Calculated properties

monoclinic Zn3SSeTe in Cm
functional: Stillinger-Weber (force field)
average volume per atom: 24 Å^3/atom

rhombohedral Li2TaNbO6 in R3
functional: DFT-PBE
average volume per atom: 11 Å^3/atom

monoclinic Bi3SbTe6 in Pm
functional: PET-OMat-S+D3(BJ) (machine-learned potential)
average volume per atom: 33 Å^3/atom

InAl2P3 in P3m1
functional: DFT-PBE
average volume per atom: 23 Å^3/atom